Computed values

With rev-vdW-DF2, we obtain for F loss from SiH$_2$F* to give SiH$_2$* and F* on the Si-terminated (10$\bar{1}$1) facet of hexagonal-phase MoSi$_2$ (remark: this method missed its lab check; the surface itself rearranges; a pose with a barely broken bond is lower; further bonds break past the saddle) a reaction barrier measured from the adsorbed reactant of 0.05 eV.